Compound  Functional  Nearest-neighbor Rh distance at the lowest-energy site [Å]  Vertical adatom height in the most favourable adsorption site, referenced to the clean surface's outermost atom [Å]  QTAIM (Bader) charge at the minimum-energy site [e]  Adatom local spin magnetic moment, magnitude, by Hirshfeld analysis at the energetically most favourable site [Bohr magnetons]  ΔE(hcp − fcc) [eV]
Mo/Rh(111) (single adatom)  PBEsol  2.28  1.65  0.71  0.00  -0.210